Simulation summary

Crystal & System & Theory & Remark & Stable charge state at the VBM of 4H-SiC [e] & Thermodynamically stable charge state with the Fermi level at the 4H-SiC CBM [e] \\
\hline
undercoordinated C site (one dangling bond, three bonds to Si) occupied by B instead of C near the interface of SiO2 on {0001}-oriented 4H-SiC & 1.0 Å deep in 4H-SiC, interface 2, C-face (000-1) 4H-SiC/SiO2 & TASK & one site in one model; shallow levels aren't counted & 1 & -1 \\